## Sr$_{2}$ZrNbO$_{6}$ (space group P4/mmm), at 6 GPa
DFT (PBEsol) results
electronic DOS in a window of about ±0.2 eV centered on the Fermi energy: 0.201 states/eV per atom

## ordered Ta$_{0.2}$Nb$_{0.8}$P (space group R$\bar{3}$m)
DFT (PBEsol) results
electronic DOS in a window of about ±0.2 eV centered on the Fermi energy: 0.703 states/eV per atom

## Hf4VCN4 (space group R3m)
DFT (LDA) results
electronic DOS in a window of about ±0.2 eV centered on the Fermi energy: 0.420 states/eV per atom
maximum local spin moment: 0.001 μB

## TiNbVSi$_{6}$ (space group P2)
DFT (LDA) results
electronic DOS in a window of about ±0.2 eV centered on the Fermi energy: 0.298 states/eV per atom

## PtNiGe$_{2}$ (space group Pmc2$_{1}$), -2% uniaxial strain along [001]
DFT (PBE) results
electronic DOS in a window of about ±0.2 eV centered on the Fermi energy: 0.317 states/eV per atom
E$_{strained}$ − E$_{unstrained}$: 2.723 meV/atom
longitudinal stress in uniaxial tension (+) or compression (−): -2.849 GPa

## KIn2CSb (space group P4mm), +3% biaxial strain in the (001) plane, other dimensions held
r2SCAN+D3(BJ) results
electronic DOS in a window of about ±0.2 eV centered on the Fermi energy: 0.321 states/eV per atom

## WHfSe$_{4}$ (space group P$\bar{6}$m2)
PBE+D3(BJ) results
electronic DOS in a window of about ±0.2 eV centered on the Fermi energy: 0.167 states/eV per atom

## InTe-II, at 1 GPa
DFT (r2SCAN) results
electronic DOS in a window of about ±0.2 eV centered on the Fermi energy: 0.466 states/eV per atom
⟨v$_{F}$⟩: 9.743 10⁵ m/s

## Ti2VMoN2 (space group Imm2), +2% uniaxial strain along [010], other dimensions held
DFT (PBEsol) results
electronic DOS in a window of about ±0.2 eV centered on the Fermi energy: 0.721 states/eV per atom
E$_{strained}$ − E$_{unstrained}$: 6.311 meV/atom
longitudinal stress in uniaxial tension (+) or compression (−): 8.718 GPa

## TaNbRu$_{2}$Co$_{2}$ (space group Imm2), -0.5% uniaxial strain along [010]
DFT (PBEsol) results
electronic DOS in a window of about ±0.2 eV centered on the Fermi energy: 1.346 states/eV per atom
E$_{strained}$ − E$_{unstrained}$: 0.358 meV/atom
longitudinal stress in uniaxial tension (+) or compression (−): -1.466 GPa

## SiC (space group P3m1)
DFT (PBE) results
electronic DOS in a window of about ±0.2 eV centered on the Fermi energy: 0.167 states/eV per atom

## fcc Pd
DFT (PBEsol) results
electronic DOS in a window of about ±0.2 eV centered on the Fermi energy: 2.136 states/eV per atom
⟨v$_{F}$⟩: 2.955 10⁵ m/s
isotropic shear modulus μ (Hill approximation): 54.68 GPa
Young's modulus E in the Hill approximation: 150.8 GPa
C11: 250.2 GPa
C12: 186.8 GPa
experiment: shear modulus = 43.6 GPa (fcc, 298 K, annealed), Young's modulus = 121 GPa (fcc, 293 K, dynamic), C11 = 227.1 GPa (single crystal, 300 K), C12 = 175.2 GPa (280 K)

## AuAg$_{2}$In (space group P$\bar{6}$m2)
DFT (PBEsol) results
electronic DOS in a window of about ±0.2 eV centered on the Fermi energy: 0.250 states/eV per atom
isotropic shear modulus μ (Hill approximation): 25.22 GPa
Young's modulus E in the Hill approximation: 70.07 GPa
C11: 133.2 GPa
C12: 96.04 GPa
C13: 83.27 GPa

## Ti4C3N (space group R-3m), -0.75% biaxial strain in the (0001) plane
WC results
electronic DOS in a window of about ±0.2 eV centered on the Fermi energy: 0.213 states/eV per atom

## beta1-NiZn (space group P4/mmm)
DFT (PBEsol) results
electronic DOS in a window of about ±0.2 eV centered on the Fermi energy: 0.294 states/eV per atom
⟨v$_{F}$⟩: 7.577 10⁵ m/s

## Fe$_{4}$Co$_{3}$Pt (space group Cmmm), +2% uniaxial strain along [010]
LAK results
electronic DOS in a window of about ±0.2 eV centered on the Fermi energy: 0.597 states/eV per atom
spin polarisation near the Fermi level: -58.00 %
maximum local spin moment: 3.187 μB